Simulation summary

- TiTaO4 in No. 109: SevenNet-l3i5 (machine-learned potential) lowest zone-centre optic mode frequency (negative when imaginary) 86.64 1/cm
- ordered CoS0.5Te0.5 in No. 115: PET-OMat-S (machine-learned potential) (remark: without LO-TO splitting) highest Γ-point phonon frequency 468 1/cm
- Ta3PdZn2 in No. 123: PET-OMat-S (machine-learned potential) lowest zone-centre optic mode frequency (negative when imaginary) 75.81 1/cm
- In2Ga2TiN5 in R3m: HSE06 theoretical E_gap 0.0 eV
- Al4GeO8 in No. 12: PBEsol B0 180 GPa
- Hf4NiAl in No. 97: PET-OMat-S (machine-learned potential) lowest zone-centre optic mode frequency (negative when imaginary) 27.25 1/cm
- Na2AgTlCl6 in R3: LDA (remark: doubtful) hole effective mass (harmonic mean over directions) 1.696 mₑ
- MgSc3O in Pmmm: r²SCAN+D3(BJ) formation energy -1.3 eV atom⁻¹